Q: What does r2SCAN+rVV10 give for Ca-doped m-HfO2 (space group P21/c), 3.12 cat.% Ca, with 1.56% compensating and 3.12% uncompensated vacancies on the O sites (stress-free, Hf31CaO61 SQS supercell, one configuration) (remark: not checked against measurements; a structure wasn't relaxed in its final electronic state)?
A: The pseudocubic lattice parameter, shortest axis is 5.092 Å, the intermediate pseudocubic lattice parameter is 5.179 Å and the longest cell edge in the pseudocubic setting is 5.263 Å.

Q: What does PBEsol give for non-polar orthorhombic (Pbcn) Hf0.5Zr0.5O2 (clamped to the polar phase's (101) plane at +2% biaxial strain, in its own lowest orientation, one quasi-random Hf16Zr16O64 cell) (remark: not checked against measurements)?
A: The pseudocubic lattice parameter, shortest axis is 4.987 Å, the intermediate pseudocubic lattice parameter is 5.135 Å and the longest cell edge in the pseudocubic setting is 5.605 Å.

Task: estimate the r2SCAN result for antipolar orthorhombic (Pbca) HfO2 with N on 3.12% of the anion sites and H on 3.12% of the anion sites (variable-cell relaxation to zero stress, Hf32O60N2H2 supercell) (remark: not checked against measurements).
Answer: pseudocubic lattice parameter, shortest axis 5.008 Å, intermediate pseudocubic lattice parameter 5.077 Å and longest cell edge in the pseudocubic setting 5.226 Å

Q: What does LDA give for antipolar orthorhombic (Pbca) Hf0.5Zr0.5O2 with Sr on 3.12% of the cation sites and compensating vacancies on 1.56% of the O sites (clamped to the polar phase's (111) plane at -3% biaxial strain, in its own lowest orientation, one quasi-random Zr16Hf15SrO63 cell) (remark: not checked against measurements)?
A: The pseudocubic lattice parameter, shortest axis is 4.930 Å, the intermediate pseudocubic lattice parameter is 4.998 Å and the longest cell edge in the pseudocubic setting is 5.143 Å.

Task: estimate the PBEsol result for La-substituted Pbca Hf0.5Zr0.5O2 (antipolar orthorhombic), La/(all cations) = 12.5%, compensating O vacancy site fraction = 3.12% (polar-phase (001) in-plane lattice, ε_∥ = -2%, this phase in its lowest-energy epitaxial orientation, single quasirandom Hf14Zr14La4O62 supercell) (remark: not checked against measurements).
Answer: pseudocubic lattice parameter, shortest axis 5.004 Å, intermediate pseudocubic lattice parameter 5.173 Å and longest cell edge in the pseudocubic setting 5.303 Å

Task: estimate the r2SCAN+rVV10 result for antipolar orthorhombic (Pbca) Hf0.5Zr0.5O2 co-doped with 6.25 cat.% Ba and 12.5 cat.% Nb (stress-free, Hf13Zr13Nb4Ba2O64 SQS supercell, one configuration) (remark: not checked against measurements).
Answer: pseudocubic lattice parameter, shortest axis 5.042 Å, intermediate pseudocubic lattice parameter 5.100 Å and longest cell edge in the pseudocubic setting 5.274 Å

Q: What does LDA give for Mg-substituted Pbca Hf0.5Zr0.5O2 (antipolar orthorhombic), Mg/(all cations) = 6.25%, compensating O vacancy site fraction = 3.12% (polar-phase (001) in-plane lattice, ε_∥ = -2%, this phase in its lowest-energy epitaxial orientation, single quasirandom Hf15Zr15Mg2O62 supercell) (remark: not checked against measurements)?
A: The pseudocubic lattice parameter, shortest axis is 4.902 Å, the intermediate pseudocubic lattice parameter is 5.063 Å and the longest cell edge in the pseudocubic setting is 5.173 Å.

Q: What does r2SCAN give for Ca-substituted Pbca Hf0.5Zr0.5O2 (antipolar orthorhombic), Ca/(all cations) = 6.25%, compensating O vacancy site fraction = 3.12% (polar-phase (111) in-plane lattice, ε_∥ = -2%, this phase in its lowest-energy epitaxial orientation, single quasirandom Hf15Zr15Ca2O62 supercell) (remark: not checked against measurements)?
A: The pseudocubic lattice parameter, shortest axis is 5.010 Å, the intermediate pseudocubic lattice parameter is 5.097 Å and the longest cell edge in the pseudocubic setting is 5.234 Å.

Q: What does LDA give for antipolar orthorhombic (Pbca) HfO2 with La on 12.5% of the cation sites and compensating vacancies on 3.12% of the O sites (clamped to the polar phase's (111) plane at -2% biaxial strain, in its own lowest orientation, one quasi-random Hf28La4O62 cell) (remark: not checked against measurements)?
A: The pseudocubic lattice parameter, shortest axis is 4.973 Å, the intermediate pseudocubic lattice parameter is 5.076 Å and the longest cell edge in the pseudocubic setting is 5.192 Å.

Task: estimate the LDA result for antipolar orthorhombic (Pbca) ZrO2 with Mg on 3.12% of the cation sites and Ta on 6.25% of the cation sites (stress-free, one quasi-random Zr29Ta2MgO64 cell) (remark: not checked against measurements).
Answer: pseudocubic lattice parameter, shortest axis 4.972 Å, intermediate pseudocubic lattice parameter 5.020 Å and longest cell edge in the pseudocubic setting 5.197 Å